monoclinic B2 Ca1 O6 Sr2 in C2/c / DFT-HSE06 / volume: 13.1 Å³ per atom
Y4SbS2 in Cmcm / DFT-r2SCAN / volume: 24.8 Å³ per atom